{"formula": "CdInAlO4", "sg": "R3m", "xc": "DFT-PBE", "remark": "without LO-TO splitting", "highest-frequency Γ mode without LO–TO splitting [cm-1]": 649}
{"formula": "HfWC", "sg": "P3m1", "xc": "DFT-PBEsol", "remark": "without LO-TO splitting", "highest-frequency Γ mode without LO–TO splitting [cm-1]": 660}
{"formula": "B4N2PAs", "sg": "P3m1", "xc": "DFT-PBE", "remark": "without LO-TO splitting", "highest-frequency Γ mode without LO–TO splitting [cm-1]": 962}
{"formula": "BiSbI6", "sg": "R3", "xc": "PBE+D3(BJ)", "remark": "without LO-TO splitting", "highest-frequency Γ mode without LO–TO splitting [cm-1]": 151}
{"formula": "LiAgCl2", "sg": "P4/mmm", "xc": "DFT-PBEsol", "remark": "without LO-TO splitting", "highest-frequency Γ mode without LO–TO splitting [cm-1]": 210}
{"formula": "TiRuNiAl", "sg": "P4mm", "xc": "PET-OMat-S (machine-learned potential)", "remark": "without LO-TO splitting", "highest-frequency Γ mode without LO–TO splitting [cm-1]": 390}
{"formula": "TiNbSi4", "sg": "F222", "xc": "PET-MAD-S 1.6 (machine-learned potential)", "remark": "without LO-TO splitting", "highest-frequency Γ mode without LO–TO splitting [cm-1]": 410}
{"formula": "WSiC2", "sg": "R3m", "xc": "DFT-PBE", "remark": "without LO-TO splitting", "highest-frequency Γ mode without LO–TO splitting [cm-1]": 765}
{"formula": "Ti6GaAl5", "sg": "C2/m", "xc": "DFT-PBEsol", "remark": "without LO-TO splitting", "highest-frequency Γ mode without LO–TO splitting [cm-1]": 340}
{"formula": "ordered Hf0.5Ti0.5B", "sg": "Pmn2_1", "xc": "DFT-PBEsol", "remark": "without LO-TO splitting", "highest-frequency Γ mode without LO–TO splitting [cm-1]": 725}
{"formula": "TiNb2MoN4", "sg": "P-6m2", "xc": "PET-MAD-S 1.6 (machine-learned potential)", "remark": "without LO-TO splitting", "highest-frequency Γ mode without LO–TO splitting [cm-1]": 606}
{"formula": "PtNiGeSi", "sg": "Pmn21", "xc": "MACE-MPA-0 (machine-learned potential)", "remark": "without LO-TO splitting", "highest-frequency Γ mode without LO–TO splitting [cm-1]": 329}